- bilayer of MoSSe (Se-Mo-S from the bottom) on MoSSe (S-Mo-Se from the bottom) sliding from AbA BcB to AbA CaC stacking, under 2 GPa of vertical compressive stress, atomic planes lettered upward, capitals mark anions: DFT-LDA (remark: not checked against measurements) 2D elastic constant C11 of one layer 135.2 N/m, 2D elastic constant C12 of one layer 29.4 N/m
- β-Si3N4(0001) with NH2 at 6.0 × 10¹⁴ cm⁻² and NH at 6.0 × 10¹⁴ cm⁻², reaction Al-N-H* + SiH2Cl2 → Al-N-SiH2Cl* + HCl (next cycle's ligand exchange; following N-H* + AlMe3 → N-AlMe2* + CH4 and then N-AlMe2* + NH3 → N-AlMe(NH2)* + CH4 and then N-AlMe(NH2)* + NH3 → N-Al(NH2)2* + CH4; the grafted Al is bonded to one N and two NH2 of the surface), lateral cell size 1.50 nm²: r2SCAN+rVV10 (remark: not checked against measurements) adsorption energy before reaction (negative if bound) -1.37 eV, reaction energy (from the separated reactants to the separated products) -0.12 eV, reaction energy (from the separated reactants to the adsorbed products, before desorption) -0.95 eV, desorption energy of the gaseous product 0.83 eV
- clean hexagonal La2O3(0001), band of the Hf-O stretch of O bonded to Hf and three La (mixed with the La-O stretch of O bonded to Hf and three La; Hf-O stretch of O bonded to Hf and two La; one mode per cell) at the reacting site after the step HfCl4 → HfCl3* + Cl*, A_cell = 1.2 nm²: r2SCAN+rVV10 (remark: other bonds also changed, which the equation doesn't show; the product may have lower forms) mean length of the stretching bonds 1.996 Å, Cartesian force constant between the bond's two atoms (along the bond) 13.0 eV/Å², share of the named motion in the band 44 %
- rutile TiO2 (P42/mnm), Hg on Ti's site, net spin 0 μB at charge 0 and 1 μB at charge -1, in a metastable form at charge -1: DD-r2SCAN (remark: one charge is never the lowest (negative U); depends on the cell's size; from an extrapolated curve; such values missed their lab check) relaxation energy (charge -1, from the geometry of charge 0) 0.63 eV, Huang Rhys factor (charge -1, from the geometry of charge 0) 12
- reaction Rh(cod)(Cp)* → Rh(Cp)* + cod* on Rh(111) precovered with 5.1 H per nm², 1.57 nm² cell, cod: 1,5-cyclooctadiene: optB88-vdW//rev-vdW-DF2 (remark: the same calculation in rev-vdW-DF2 missed its lab check on clean surfaces' barriers; DFT didn't follow the whole path) activation barrier from the adsorbed reactant 1.49 eV
- amorphous In-Ga-Zn oxide (In:Ga:Zn = 3:2:1), O atom (bonded to 3 In and 1 Ga at 1.86 to 2.38 Å), defect-free, quenched sample 5: LAK on r2SCAN geometries (remark: such values missed their lab check; a learned potential made the glass) quadrupole coupling C_Q of ¹⁷O 3.55 MHz
- reaction Ni(CH2CHCH2)2(g) + 2 Si2H6(g) → NiSi2(s) + 2 SiH3CH2CHCH2(g) + 3 H2(g), per Ni(CH2CHCH2)2 consumed: r2SCAN+rVV10//rev-vdW-DF2 (remark: this method missed its lab check, putting depositions too far uphill) electronic reaction energy -2.95 eV, reaction free energy with each gas at 1 bar (200 °C) -4.03 eV, reaction free energy with each gas at 1 bar (300 °C) -4.24 eV, reaction free energy with each gas at 1 bar (400 °C) -4.46 eV
- α-aluminium oxide, niobium-on-aluminum substitution, total magnetization (μB): 1 for q = +1, 2 for q = 0: HISS mass-weighted displacement ΔQ between the charge states (+1/0) 1.16 amu^½ Å, largest displacement of an atom between the charge states (+1/0) 0.11 Å